Simulation summary

With r²SCAN+rVV10, we obtain for a free-standing (01-12)-cut membrane of corundum-structured Al2O3 (R-3c) comprising 8 cationic layers (HCl adsorbed on both surfaces at 1 per 24 Å² each, indexed to lattice parameters 4.8, 4.8 and 13.0 Å) (remark: not checked against measurements) a d_1,2 (cation layers numbered from the surface, mean of both surfaces) of 1.423 Å, a d_2,3 (cation layers numbered from the surface, mean of both surfaces) of 2.075 Å, a d_3,4 (cation layers numbered from the surface, mean of both surfaces) of 1.410 Å and a d_4,5 (cation layers numbered from the surface, mean of both surfaces) of 2.058 Å.
Calculations on a free-standing (010) film of 6 cation layers cut from polar orthorhombic (Pca21) HfO2 (polar axis c, with 2 H2O taken up on each face per 26 Å² cell) with r²SCAN+rVV10 (remark: not checked against measurements) yield a d_1,2 (cation layers numbered from the surface, mean of both surfaces) of 2.299 Å, a d_2,3 (cation layers numbered from the surface, mean of both surfaces) of 2.686 Å and a d_3,4 (cation layers numbered from the surface, mean of both surfaces) of 2.322 Å.